Calculated properties

Crystal & Symmetry & System & Theory & Result \\
\hline
YCuBi2 & P4/nmm & - & r2SCAN+rVV10 & average volume per atom 24.3 Å3/atom \\
IrMn$_{3}$V$_{4}$ & Pmmm & - & r2SCAN meta-GGA & density of states at the Fermi level with spin-orbit coupling 0.63 per eV per atom; cohesive energy E$_{c}$ including the spin-orbit interaction 4.62 eV/atom \\
Ba$_{2}$OSe & Pnma & - & r2SCAN+rVV10 & VB1–VB2 splitting 0.00 eV \\
LaRuPd2Al4 & R-3m & 99Ru Mössbauer spectrum & r2SCAN meta-GGA & Ru isomer shift relative to Ru metal -0.43 mm/s; Mössbauer quadrupole coupling of ruthenium 0.03 mm/s \\
Ba$_{2}$CoO$_{4}$ & Pnma & - & r2SCAN+U & zz component of the Co electric-field-gradient tensor in its principal axis system 2.81 ×10²¹ V/m²; EFG asymmetry parameter η at the Co site 0.94; Co quadrupolar coupling magnitude 28.5 MHz; highest-frequency Co NQR line 5.54 MHz \\
AuCr$_{2}$V$_{3}$ & P4/mmm & - & r2SCAN meta-GGA & Drude plasma energy ħΩ_p 3.43 eV; root mean square (RMS) electron velocity on the Fermi surface 2.76 ×10⁵ m/s; interconnect figure of merit ρλ 14.3 ×10⁻¹⁶ Ω m²; minimum plasma frequency 3.06 eV; ω$_{p}$,max 3.61 eV; best-axis ρλ 13.5 ×10⁻¹⁶ Ω m² \\
Mg$_{14}$NbY & Amm2 & - & r2SCAN meta-GGA & average volume per atom 23.0 Å3/atom \\
Zr3NiIrPtAl3 & P-6 & - & r2SCAN meta-GGA & Zr 4d projected DOS at the Fermi level (states/eV per Zr atom) 0.49; Ni 3d projected DOS at the Fermi level (states/eV per Ni atom) 0.26; Ir 5d projected DOS at the Fermi level (states/eV per Ir atom) 0.30; Pt 5d projected DOS at the Fermi level (states/eV per Pt atom) 0.21; Al 3p projected DOS at the Fermi level (states/eV per Al atom) 0.27 \\
SrAg2SiSeS3 & P1 & - & r2SCAN meta-GGA & hole mass m$_{h}$ at 11 degrees from [110] 0.32 mₑ; hole mass m$_{h}$ at 15 degrees from [011] 0.39 mₑ; hole mass m$_{h}$ at 10 degrees from [101] 0.75 mₑ \\
In$_{6}$Rh$_{4}$Y & I$\bar{4}$2m & - & r2SCAN meta-GGA & E$_{form}$ -0.49 eV/atom \\
GdGeMn & Pnma & - & r2SCAN meta-GGA & absorptive part of the interband relative permittivity at 3 eV 12; absorptive part of the interband relative permittivity at 5 eV 9.6 \\
Ge$_{2}$NaO$_{6}$Y & C2/c & - & HSE06 hybrid DFT & calculated electronic band gap 5.43 eV \\
Ba4As3 & I-43d & - & r2SCAN+rVV10 & Drude plasma energy ħΩ_p 1.41 eV; root mean square (RMS) electron velocity on the Fermi surface 1.47 ×10⁵ m/s; interconnect figure of merit ρλ 42.9 ×10⁻¹⁶ Ω m²; current spin polarization -1 % \\
Pd9PtIn2 & P4/mmm & - & r2SCAN meta-GGA & bare conduction-electron plasma energy E$_{p}$ 3.87 eV; lowest unscreened intraband plasma energy over electric-field directions 3.18 eV; plasmonic quality factor −ε$_{1}$/ε$_{2}$ at 633 nm 0.60; α$_{s}$ (opaque sample) 31 %; visible light transmittance of a 10 nm film 25 %; spectral width of the hyperbolic regime 0.00 eV \\
Sr18Co12O35 & P1 & - & r2SCAN+U & electron effective mass m$_{n}$* (density of states) 13 mₑ; 300 K effective density of conduction-band states N$_{C}$ 1.1e+21 cm⁻³; ΔE to next CB (same spin) 0.04 eV; exchange splitting between the conduction band minima of the two spin channels 0.06 eV; effective mass of a hole (m*$_{h}$) 2.1 mₑ; valence band DOS mass 3.3 mₑ \\
AlGa$_{6}$Mg$_{3}$ & Immm & - & r2SCAN meta-GGA & Ga 4s orbital occupancy per atom 1.2; band center ε_4s − E$_{F}$ of occupied Ga states -6.03 eV; Ga 4p orbital occupancy per atom 2.4; band center ε_4p − E$_{F}$ of occupied Ga states -3.76 eV; Al 3p orbital occupancy per atom 2.2; band center ε_3p − E$_{F}$ of occupied Al states -3.77 eV \\